Calculated properties

We ran HSE06 hybrid DFT on Al1 N3 Ta2 (#194) and found that its theoretical E_gap is 0.0 eV.
We ran r2SCAN+rVV10 on F2 K2 O5 P2 (#15) and found that its theoretical smallest direct gap is 6.06 eV.
When Au1 Cl4 K1 Zn1 (#5) is calculated with r2SCAN+rVV10, the crystal density is 3.95 g/cm3 and the cohesive energy is 3.00 eV/atom.
When BiXeI3 (R3m) is calculated with r2SCAN+rVV10, the crystal density is 5.08 g/cm3 and the cohesive energy is 1.70 eV/atom.
We ran PET-OMAD, Reuss's bound at 300 K, on a structure that the potential relaxed and DFT didn't on CaAuCd (P-62m) and found that its Reuss-averaged bulk modulus B_R at 300 K (ML potential) is 47.5 GPa.
We ran a learned potential, on a structure that the potential relaxed and DFT didn't on Ca1 H3 Ir1 (#221) and found that its equilibrium volume V_0 from ML force field relaxation only (no DFT relaxation) is 9.62 Å^3/atom, its ΔE_f with both energy and relaxation from an ML potential instead of DFT is -0.451 eV/atom and its ΔE_MLIP vs. competing phases (MLIP-relaxed, not DFT-relaxed) is 117 meV atom⁻¹.
When Sr2TiGeO6 (Fm-3m) is calculated with r2SCAN with independent particles and G0W0's gap, the independent-particle electronic dielectric constant is 4.16, the Abbe number is 32.8, the variation of the optical absorption onset with polarisation is 0.00 eV and the absorption coefficient at 230 nm is 9.39 per μm.
We ran a relaxation time of 10 fs in r2SCAN with spin-orbit coupling on Cu1 Ge1 P3 Si1 (#9) (temperature: 300, doping: 20) and found that its n-type PF_max (300 K, τ = 10 fs) is 9.4 μW/(cm K²) and its peak thermoelectric power factor (PF) for holes at 300 K with a constant relaxation time of 10 fs is 13.4 μW/(cm K²).
When Ca2 Cu1 Zn1 (#38) is calculated with r2SCAN meta-GGA, the width of the energy window where the principal components of Re ε differ in sign is 0.00 eV, the metric chroma (C*) is 4, the CIE 1976 lightness (L*) is 86, the colour coordinate a* is -3, the b* is 3 and the minimum plasma frequency over polarization directions is 3.66 eV.
When Rb3LuGe3O9 (P1) is calculated with r2SCAN meta-GGA, the magnetization M is 0.0 μ_B/atom.
When Ag1 K2 Sb1 (#194) is calculated with HSE06 hybrid DFT, the theoretical smallest direct gap is 0.46 eV.
We ran r2SCAN+rVV10 on Al2 K1 Na1 Se4 (#5) and found that its atomic volume is 27 Å^3/atom.
When Au1 O2 Sc1 (#166) is calculated with r2SCAN, averaged at 300 K, the average hole effective mass is 0.49 m0.
When Ba1 Sb1 Te5 Zr2 (#44) is calculated with r2SCAN+rVV10, the atomic volume is 31 Å^3/atom.
We ran r2SCAN+rVV10 on body-centered cubic Ag3PO4 and found that its heat of formation is -1.2 eV/atom. In experiments on Ag3PO4 (P-43n), the formation enthalpy is -988.31 kJ/mol.
We ran HSE06 hybrid DFT on Ag1 I6 Rb2 Sb1 (#148) and found that its theoretical smallest direct gap is 2.29 eV.